According to RPBE, the (0001) surface plane of Cs3Ag3Bi2 [R-3m] (remark: on (0001), next to Bi and Cs) has a DFT-RPBE transition state energy for dissociative chemisorption of H2 of 1.82 eV.